Formula & Symmetry & Method & E_form [eV per atom] \\
\hline
SrPdO3 & P63mc & DFT-PBEsol & -1.51 \\